DFT results

Si–O scission (cluster: Si(CH3)2(OH)-OSi(OH)3, model for: low-k OSG, etchant: aq. H2PO4⁻), explicit solvation by 3 further H2O, 1 mol dm⁻³ etchant, by an associative mechanism by ωB97M-V/SMD//B3LYP-D4 (remark: this method missed its lab check) -> reactant-complex free energy at 25 °C, referenced to the free reactants -9.8 kJ mol⁻¹, relative free energy ΔG of the adduct IM1 at 25 °C (separated reactants taken as zero) 82.3 kJ mol⁻¹, TS2 free energy referenced to the free reactants (H-transfer step, T = 25 °C) 93.2 kJ mol⁻¹, Gibbs free energy of the second intermediate (adduct) relative to the separated reactants at 25 °C 70.0 kJ mol⁻¹, ΔG(separated reactants → TS3, 25 °C) for Si–O cleavage coupled with 2 H transfers 90.2 kJ mol⁻¹, product-complex free energy at 25 °C, referenced to the free reactants -1.0 kJ mol⁻¹
reaction of H3O⁺(aq) with the Al2O3 model cluster AlF2(H2O)-OAl(OH)2(H2O) that hydrolyzes the Al–O bond, extra explicit H2O: 3, etchant: 1 mol/L, reaction type: hydrolysis by LC-ωPBE-D3(BJ)/SMD//B3LYP-D4 (remark: this method missed its lab check; includes the metal's uptake of water; the metal may hold too few waters; forms with a further bridge, which can be much lower, were left out) -> reactant-complex free energy at 25 °C, referenced to the free reactants -41.8 kJ mol⁻¹, free energy change from the separate reactants to the Al-O bond-breaking transition state at 25 °C -3.9 kJ mol⁻¹, product-complex free energy at 25 °C, referenced to the free reactants -26.0 kJ mol⁻¹
aqueous oxidation of the Si-P bond of SiH2(OH)-PH2 (a cluster model of phosphorus-doped silicon) by H2O2 with HF, stepwise oxidation by 1 molar preassociated etchant with 3 added explicit waters by ωB97M-V/SMD//B3LYP-D4 (remark: this method missed its lab check) -> reactant-complex free energy at 25 °C, referenced to the free reactants 22.9 kJ mol⁻¹, G(TS1) − ΣG(isolated reactants) at 25 °C (Si–O bond formation and 2 H transfers) 49.2 kJ mol⁻¹, relative Gibbs energy of the intermediate adduct (25 °C, separated reactants taken as zero) 43.4 kJ mol⁻¹, ΔG(TS2) vs. separated reactants, P–O bond forming, Si–P and O–O bonds breaking, 3 H transfers, T = 25 °C 95.9 kJ mol⁻¹, product-complex free energy at 25 °C, referenced to the free reactants -418.3 kJ mol⁻¹
H3PO4-induced splitting of Ti(OH)2F-OTi(OH)3 (TiO2 model cluster) at its Ti–O bond under aqueous conditions, microsolvated by 3 extra waters, 1 mol/L etchant, metal binds the entering ligand first by r2SCAN-D4/SMD//B3LYP-D4 (remark: this method missed its lab check; includes the metal's uptake of water; the metal may hold too few waters; forms with a further bridge, which can be much lower, were left out) -> reactant-complex free energy at 25 °C, referenced to the free reactants -38.2 kJ mol⁻¹, Gibbs free energy of the first transition state (Ti-O bond formation) relative to the separated reactants at 25 °C -18.9 kJ mol⁻¹, G(first intermediate) − G(separated reactants) at 25 °C (intermediate with the bond intact and a new non-water group on the metal) -57.5 kJ mol⁻¹, G(TS2, 2 H transfers) − G(separated reactants) at 25 °C -19.7 kJ mol⁻¹, Gibbs free energy of the second intermediate (bond intact, new non-water ligand on the metal) relative to the separated reactants at 25 °C -37.7 kJ mol⁻¹, product-complex free energy at 25 °C, referenced to the free reactants -18.7 kJ mol⁻¹
aqueous cleavage of the Si-H bond of Si(OSiH3)(SiH3)2-H (a cluster model of silicon's native oxide) by F⁻ with NH4⁺, reactants plus 3 explicit H2O, preformed etchant complex conc. 1 M, associative mechanism by ωB97M-V/C-PCM//B3LYP-D4 (remark: this method missed its lab check) -> reactant-complex free energy at 25 °C, referenced to the free reactants 21.5 kJ mol⁻¹, relative Gibbs energy of the intermediate adduct (25 °C, separated reactants taken as zero) 27.7 kJ mol⁻¹, Gibbs free energy of TS2 (Si–H bond cleavage with H transfer) relative to the separated reactants at 25 °C 76.8 kJ mol⁻¹, product-complex free energy at 25 °C, referenced to the free reactants -49.8 kJ mol⁻¹
the aqueous cleavage of the Si-Si bond of SiH(OSiH3)(SiH3)-SiH3 (a cluster model of silicon's native oxide) by water (helped by H3PO4), 3 further explicit waters, etchant at 1 mol/L, associative path by r2SCAN-D4/SMD//B3LYP-D4 (remark: this method missed its lab check) -> reactant-complex free energy at 25 °C, referenced to the free reactants 23.2 kJ mol⁻¹, Gibbs free energy of the first transition state (Si-O bond formation and H transfer) relative to the separated reactants at 25 °C 105.8 kJ mol⁻¹, relative free energy ΔG of the adduct IM1 at 25 °C (separated reactants taken as zero) 90.3 kJ mol⁻¹, ΔG‡ of TS2 (Si–Si scission, 25 °C) measured from the separated reactants 120.4 kJ mol⁻¹, Gibbs free energy change at 25 °C from the separated reactants to the second intermediate, with the bond broken and a new group bonded to the central atom 80.6 kJ mol⁻¹, product-complex free energy at 25 °C, referenced to the free reactants -70.4 kJ mol⁻¹
Si-O bond cleavage in Si(CF3)(OH)2-OSiH3 by OH⁻ in water (cluster model of a low-k film or silane monolayer), explicit solvation by 3 further H2O, 1 mol dm⁻³ etchant, by an associative mechanism by LC-ωPBE-D3(BJ)/SMD//B3LYP-D4 (remark: this method missed its lab check) -> reactant-complex free energy at 25 °C, referenced to the free reactants -27.6 kJ mol⁻¹, G(TS1) − ΣG(isolated reactants) at 25 °C (Si–O bond formation and 2 H transfers) 21.6 kJ mol⁻¹, relative Gibbs energy of the intermediate adduct (25 °C, separated reactants taken as zero) -39.9 kJ mol⁻¹, G(TS2) − G(separated reactants) for the Si–O bond-breaking step at 25 °C 5.9 kJ mol⁻¹, product-complex free energy at 25 °C, referenced to the free reactants -20.2 kJ mol⁻¹
aqueous Si-N scission with H2PO4⁻ as the etching species (Si(CH3)2(NH2)-NHSiH3 cluster for SiCN), explicit solvation by 3 further H2O, 1 mol dm⁻³ etchant, by an associative mechanism by r2SCAN-D4/SMD//B3LYP-D4 (remark: this method missed its lab check) -> reactant-complex free energy at 25 °C, referenced to the free reactants 1.2 kJ mol⁻¹, Gibbs free energy of the first transition state (Si-O bond formation) relative to the separated reactants at 25 °C 39.0 kJ mol⁻¹, relative free energy ΔG of the adduct IM1 at 25 °C (separated reactants taken as zero) -2.2 kJ mol⁻¹, TS2 free energy referenced to the free reactants (H-transfer step, T = 25 °C) 9.3 kJ mol⁻¹, Gibbs free energy of the second intermediate (adduct) relative to the separated reactants at 25 °C -8.0 kJ mol⁻¹, free energy of the third transition state (Si-N bond breaking) with respect to the isolated reactants at 25 °C -1.1 kJ mol⁻¹
reaction of H3O⁺(aq) with the SiO2 model cluster Si(OSiH3)F2-OSiH3 that hydrolyzes the Si–O bond, explicit solvation by 4 further H2O, 1 mol dm⁻³ etchant, by an associative mechanism by LC-ωPBE-D3(BJ)/SMD//B3LYP-D4 (remark: this method missed its lab check; probably too high, as the hydronium must stay beside the bond) -> reactant-complex free energy at 25 °C, referenced to the free reactants 31.1 kJ mol⁻¹, Gibbs free energy of the first transition state (Si-O bond formation) relative to the separated reactants at 25 °C 64.1 kJ mol⁻¹, relative free energy ΔG of the adduct IM1 at 25 °C (separated reactants taken as zero) 53.4 kJ mol⁻¹, G(TS2, 2 H transfers) − G(separated reactants) at 25 °C 61.0 kJ mol⁻¹, Gibbs free energy of the second intermediate (adduct) relative to the separated reactants at 25 °C 53.8 kJ mol⁻¹, free energy of the third transition state (Si-O bond breaking) with respect to the isolated reactants at 25 °C 66.2 kJ mol⁻¹
HCl-induced splitting of HfF3-OHf(OH)3 (HfO2 model cluster) at its Hf–O bond under aqueous conditions, pathway with the new ligand coordinating to the metal first, 3 additional explicit waters, preformed etchant complex at 1 mol/L by r2SCAN-D4/SMD//B3LYP-D4 (remark: this method missed its lab check; includes the metal's uptake of water; the metal may hold too few waters; forms with a further bridge, which can be much lower, were left out) -> reactant-complex free energy at 25 °C, referenced to the free reactants -121.3 kJ mol⁻¹, Gibbs free energy of the first transition state (Hf-Cl bond formation) relative to the separated reactants at 25 °C -86.3 kJ mol⁻¹, Gibbs free energy of the intermediate (bond intact, new non-water ligand on the metal) relative to the separated reactants at 25 °C -141.8 kJ mol⁻¹, G(TS2) − G(separated reactants) for the Hf–O bond-breaking step at 25 °C -81.6 kJ mol⁻¹, product-complex free energy at 25 °C, referenced to the free reactants -103.5 kJ mol⁻¹
H3PO4-mediated Si–N bond hydrolysis in Si(OH)3–N(CH3)SiH3 (SiCN cluster model) in water, explicit solvation by 3 further H2O, 1 mol dm⁻³ etchant, by an associative mechanism by ωB97M-V/C-PCM//B3LYP-D4 (remark: this method missed its lab check) -> reactant-complex free energy at 25 °C, referenced to the free reactants 19.7 kJ mol⁻¹, Gibbs free energy of the first transition state (Si-O bond formation) relative to the separated reactants at 25 °C 33.2 kJ mol⁻¹, relative free energy ΔG of the adduct IM1 at 25 °C (separated reactants taken as zero) 23.9 kJ mol⁻¹, Gibbs free energy of the second intermediate (adduct) relative to the separated reactants at 25 °C 27.4 kJ mol⁻¹, product-complex free energy at 25 °C, referenced to the free reactants -48.3 kJ mol⁻¹
Ge–Si scission in SiGe by F⁻(aq) with NH4⁺(aq) (cluster model: Ge(OH)3-SiH3), reactants plus 3 explicit H2O, preformed etchant complex conc. 1 M, associative mechanism by ωB97M-V/C-PCM//B3LYP-D4 (remark: this method missed its lab check) -> reactant-complex free energy at 25 °C, referenced to the free reactants 9.4 kJ mol⁻¹, Gibbs free energy of the first transition state (Ge-F bond formation) relative to the separated reactants at 25 °C 19.5 kJ mol⁻¹, relative Gibbs energy of the intermediate adduct (25 °C, separated reactants taken as zero) 13.7 kJ mol⁻¹, Gibbs energy of the Ge–Si cleavage/H-transfer transition state TS2 at 25 °C relative to the reactants at infinite separation 140.7 kJ mol⁻¹, product-complex free energy at 25 °C, referenced to the free reactants -19.9 kJ mol⁻¹
Si-C bond oxidation of the low-k SiCOH model cluster Si(OSiH3)(OH)2-CH3 by aqueous H2O2/F⁻, stepwise oxidation by 1 molar preassociated etchant with 3 added explicit waters by ωB97M-V/SMD//B3LYP-D4 (remark: this method missed its lab check) -> reactant-complex free energy at 25 °C, referenced to the free reactants 7.8 kJ mol⁻¹, Gibbs free energy of the first transition state (Si-O bond formation and H transfer) relative to the separated reactants at 25 °C 75.4 kJ mol⁻¹, relative Gibbs energy of the intermediate adduct (25 °C, separated reactants taken as zero) 64.9 kJ mol⁻¹, Gibbs energy of the second transition state relative to the separated reactants (C-O forms, Si-C breaks, O-O breaks and 2 H transfers, 25 °C) 159.4 kJ/mol, product-complex free energy at 25 °C, referenced to the free reactants -332.0 kJ mol⁻¹
the aqueous cleavage of the Mo-O bond of MoO2(OH)-OMoO2OH (a cluster model of MoO3) by OH⁻, 2 further explicit waters, etchant at 1 mol/L, hydrolysis by ωB97M-V/C-PCM//B3LYP-D4 (remark: this method missed its lab check; includes the metal's uptake of water; the metal may hold too few waters; forms with a further bridge, which can be much lower, were left out) -> reactant-complex free energy at 25 °C, referenced to the free reactants -123.7 kJ mol⁻¹, free energy change from the separate reactants to the Mo-O bond-breaking transition state at 25 °C -109.0 kJ mol⁻¹, product-complex free energy at 25 °C, referenced to the free reactants -112.8 kJ mol⁻¹
Si–Ge scission in SiGe by F⁻(aq) with NH4⁺(aq) (cluster model: Si(OH)3-GeH3), reactants plus 3 explicit H2O, preformed etchant complex conc. 1 M, associative mechanism by ωB97M-V/SMD//B3LYP-D4 (remark: this method missed its lab check) -> reactant-complex free energy at 25 °C, referenced to the free reactants 15.4 kJ mol⁻¹, Gibbs free energy of the first transition state (Si-F bond formation) relative to the separated reactants at 25 °C 29.6 kJ mol⁻¹, relative free energy ΔG of the adduct IM1 at 25 °C (separated reactants taken as zero) 21.6 kJ mol⁻¹, G(TS2) − G(separated reactants) for the Si–Ge bond-breaking step at 25 °C 32.1 kJ mol⁻¹, Gibbs free energy change at 25 °C from the separated reactants to the second intermediate, with the bond broken and a new group bonded to the central atom 6.2 kJ mol⁻¹, ΔG(TS3, H transfer) vs. separated reactants at 25 °C 17.5 kJ mol⁻¹
Zr–O bond cleavage in Zr(OH)F2-OZr(OH)3 (a cluster model of ZrO2) by HF together with H3O⁺ in aqueous solution, pathway with the new ligand coordinating to the metal first, 3 additional explicit waters, preformed etchant complex at 1 mol/L by LC-ωPBE-D3(BJ)/SMD//B3LYP-D4 (remark: this method missed its lab check; includes the metal's uptake of water; the metal may hold too few waters; forms with a further bridge, which can be much lower, were left out) -> reactant-complex free energy at 25 °C, referenced to the free reactants -143.3 kJ mol⁻¹, Gibbs free energy of the first transition state (Zr-F bond formation) relative to the separated reactants at 25 °C -106.0 kJ mol⁻¹, G(first intermediate) − G(separated reactants) at 25 °C (intermediate with the bond intact and a new non-water group on the metal) -172.6 kJ mol⁻¹, G(TS2, 2 H transfers) − G(separated reactants) at 25 °C -131.9 kJ mol⁻¹, Gibbs free energy of the second intermediate (bond intact, new non-water ligand on the metal) relative to the separated reactants at 25 °C -183.8 kJ mol⁻¹, free energy of the third transition state (Zr-O bond breaking) with respect to the isolated reactants at 25 °C -126.3 kJ mol⁻¹